Li₂K₃CsSb₂ (Pm) by PBEsol+D3 (remark: doubtful: it includes the strain energy of another functional's geometry) => excess enthalpy over a mechanical mixture of Cmcm K₂LiSb and Cmcm Cs₂LiSb 8.595 meV atom⁻¹